r2SCAN+rVV10 gives Li₂Y₂Sn₂Mo₉O₂₄ in R3m, no. 160 a ρ of 5.72 g/cc, an energy above the lowest-energy combination of other phases of 18 meV/atom and an E_coh of 5.97 eV atom⁻¹.
DFT-r2SCAN gives Er₂Fe₁₄Co₃ in R3̄m, no. 166 a ρ of 8.41 g/cc, an energy above the lowest-energy combination of other phases of 34 meV/atom and a DOS at E_F of 0.48 per eV per atom.
DFT-r2SCAN gives LaMoN₃ in Pna2₁, no. 33 a ρ of 7.01 g/cc, an energy above the lowest-energy combination of other phases of 8 meV/atom and an E_coh of 5.88 eV atom⁻¹.
DFT-r2SCAN gives Pt7Al3O6 in P-3m1 a ρ of 13.78 g/cc, an energy above the lowest-energy combination of other phases of 41 meV/atom, an E_coh of 5.84 eV atom⁻¹ and a DOS at E_F of 0.52 per eV per atom.
r2SCAN+rVV10 predicts that VTe₂ in Pa3̄, no. 205 has a ρ of 6.57 g/cc, an energy above the lowest-energy combination of other phases of -67 meV/atom and an E_coh of 3.83 eV atom⁻¹.
DFT-r2SCAN predicts that FePdAu₂ in P4/mmm, no. 123 has a ρ of 14.67 g/cc, an energy above the lowest-energy combination of other phases of 65 meV/atom, an E_coh of 3.93 eV atom⁻¹ and a DOS at E_F of 0.86 per eV per atom.
DFT-r2SCAN gives layered perovskite Sr₂IrO₄ a ρ of 7.38 g/cc, an energy above the lowest-energy combination of other phases of 7 meV/atom, an E_coh of 5.35 eV atom⁻¹ and a DOS at E_F of 0.33 per eV per atom.
DFT-r2SCAN gives ScIn₃O₆ in Ia3̄, no. 206 a ρ of 6.27 g/cc, an energy above the lowest-energy combination of other phases of 29 meV/atom and an E_coh of 5.15 eV atom⁻¹.
DFT-r2SCAN predicts that Ni₂AlSi in P6₃/mmc, no. 194 has a ρ of 5.97 g/cc, an E_coh of 4.98 eV atom⁻¹ and a DOS at E_F of 0.266 per eV per atom.
r2SCAN+rVV10 gives FeScGeSe₅ in R3m, no. 160 a ρ of 5.37 g/cc, an energy above the lowest-energy combination of other phases of 143 meV/atom, an E_coh of 4.04 eV atom⁻¹ and a DOS at E_F of 0.37 per eV per atom.
DFT-r2SCAN gives TiPd₃Zn₂ in P3̄m1, no. 164 a ρ of 9.52 g/cc, an energy above the lowest-energy combination of other phases of 63 meV/atom, an E_coh of 3.88 eV atom⁻¹ and a DOS at E_F of 0.68 per eV per atom.
r2SCAN+U gives SrMnGa₂O₆ in C2/c, no. 15 a ρ of 4.88 g/cc and an energy above the lowest-energy combination of other phases of 19 meV/atom.
DFT-r2SCAN gives ScTiMn₂Ge₂ in P6̄2m, no. 189 a ρ of 5.91 g/cc, an energy above the lowest-energy combination of other phases of 27 meV/atom, an E_coh of 4.43 eV atom⁻¹ and a DOS at E_F of 0.56 per eV per atom.
DFT-r2SCAN gives Ga₂RuO₅ in P2/m, no. 10 a ρ of 6.33 g/cc, an energy above the lowest-energy combination of other phases of 36 meV/atom, an E_coh of 4.99 eV atom⁻¹ and a DOS at E_F of 0.15 per eV per atom.
DFT-r2SCAN predicts that La2PtO5 in C2/c has a ρ of 8.03 g/cc, an energy above the lowest-energy combination of other phases of 60 meV/atom and an E_coh of 6.03 eV atom⁻¹.
DFT-r2SCAN gives CuGe3 in Pmma a ρ of 5.84 g/cc, an energy above the lowest-energy combination of other phases of 59 meV/atom, an E_coh of 3.82 eV atom⁻¹ and a DOS at E_F of 0.10 per eV per atom.
r2SCAN+rVV10 gives Cu5Te2F in P-3m1 a ρ of 6.89 g/cc, an energy above the lowest-energy combination of other phases of 145 meV/atom and an E_coh of 3.57 eV atom⁻¹.
DFT-r2SCAN predicts that NbMn₃Al₈ in Pmmm, no. 47 has a ρ of 4.49 g/cc, an energy above the lowest-energy combination of other phases of 131 meV/atom, an E_coh of 3.96 eV atom⁻¹ and a DOS at E_F of 0.49 per eV per atom.
DFT-r2SCAN gives CaRu₂O₅ in Pnma, no. 62 (non-spin-polarized) a ρ of 6.01 g/cc, an E_coh of 5.30 eV atom⁻¹ and a DOS at E_F of 0.265 per eV per atom.
DFT-r2SCAN predicts that Sr₄ON₂ in P2/m, no. 10 has a ρ of 3.97 g/cc, an energy above the lowest-energy combination of other phases of 9 meV/atom, an E_coh of 4.13 eV atom⁻¹ and a DOS at E_F of 0.11 per eV per atom.
r2SCAN+rVV10 predicts that HfInBiSe in Cm, no. 8 has a ρ of 9.61 g/cc, an energy above the lowest-energy combination of other phases of 58 meV/atom, an E_coh of 4.30 eV atom⁻¹ and a DOS at E_F of 0.25 per eV per atom.
DFT-r2SCAN gives Pt₂TiGe in Imm2, no. 44 (non-spin-polarized) a ρ of 12.52 g/cc, an E_coh of 5.71 eV atom⁻¹ and a DOS at E_F of 0.446 per eV per atom.
In experiments on Bi2Te3 (R-3m), the density is 7.82 g/cm³ (tetradymite, single crystal, 293 K). optB86b-vdW gives rhombohedral Bi₂Te₃ in R3̄m, no. 166 a ρ of 7.66 g/cc and an energy above the lowest-energy combination of other phases of -55 meV/atom.
r2SCAN+U gives SrMn(CO₃)₂ in P312, no. 149 a ρ of 3.53 g/cc.
DFT-PBEsol gives Ni₅Pd₂Cu in P4/mmm, no. 123 a ρ of 10.16 g/cc, an energy above the lowest-energy combination of other phases of 49 meV/atom and a DOS at E_F of 1.53 per eV per atom.
DFT-r2SCAN predicts that YZrNi₂Si₂ in P6̄m2, no. 187 has a ρ of 5.93 g/cc, an energy above the lowest-energy combination of other phases of 16 meV/atom, an E_coh of 5.61 eV atom⁻¹ and a DOS at E_F of 0.45 per eV per atom.
DFT-r2SCAN predicts that Mn₃CrO₆ in Ia3̄, no. 206 has a ρ of 5.05 g/cc, an energy above the lowest-energy combination of other phases of -18 meV/atom and an E_coh of 5.21 eV atom⁻¹.
r2SCAN+rVV10 predicts that Mn₂SiTe₄ in P4̄m2, no. 115 has a ρ of 5.20 g/cc, an energy above the lowest-energy combination of other phases of 74 meV/atom and an E_coh of 3.41 eV atom⁻¹.
DFT-r2SCAN predicts that ZnGa₂SiN₄ in Pmn2₁, no. 31 has a ρ of 5.55 g/cc, an energy above the lowest-energy combination of other phases of 1 meV/atom and an E_coh of 4.68 eV atom⁻¹.
DFT-r2SCAN gives BaNiTe₃ in Pnma, no. 62 a ρ of 6.39 g/cc, an energy above the lowest-energy combination of other phases of 140 meV/atom, an E_coh of 3.54 eV atom⁻¹ and a DOS at E_F of 0.45 per eV per atom.
DFT-r2SCAN predicts that SrTiInSi2 in Pmn21 has a ρ of 4.21 g/cc, an energy above the lowest-energy combination of other phases of 305 meV/atom, an E_coh of 3.97 eV atom⁻¹ and a DOS at E_F of 0.59 per eV per atom.
r2SCAN+rVV10 predicts that Sc₂Ag₃Sb₃ in Cmcm, no. 63 has a ρ of 7.25 g/cc, an energy above the lowest-energy combination of other phases of 37 meV/atom, an E_coh of 3.82 eV atom⁻¹ and a DOS at E_F of 0.25 per eV per atom.